Computed values

crystal, space group, case, theory, remark, result
CrPd2O6, -, "neutral Cr_Pd center in a sheet, pure-element reservoirs, 27-atom supercell", DFT (r2SCAN), doubtful, formation energy E_f -4.5 eV
TcCl3, R-3m, "Fe_Tc center, 1/6 substitution", r2SCAN+rVV10, -, total spin magnetic moment of the cell 1 μB
CuSiF6, P-1, "neutral F_i center, pure-element reservoirs, 32-atom supercell", hybrid DFT (HSE06), doubtful: it includes the strain energy of another functional's geometry, formation energy E_f 2.6 eV
Rh2Pd13 (100) surface, P-1, 9.0-Å-thick slab, HISS, -, net magnetization 0.6 μ_B/atom